DFT results

Ga4N3As in Cm | DFT (LDA) (remark: doubtful: it includes the strain energy of another functional's geometry) | formation energy -0.39 eV/atom
Ni2CuAl4 (11-20) in R3m, 5.5 Å thin film | vdW-DF2 | computed VBM–CBM gap 0.00 eV
alpha-B in R-3m, Sn substituting for B (6-fold site), 1 in 48 | hybrid DFT (HSE06) | computed width of the largest electronic gap close to EF 1.433 eV | computed E_LUMO − E_HOMO 0.000 eV; vs experimental value: undoped B (phase not stated): band gap 1.55 eV (298 K)
La5As4Bi in R-3m | SOGGA | average DOS within approximately ±0.4 eV of the Fermi level 0.226 states/eV per atom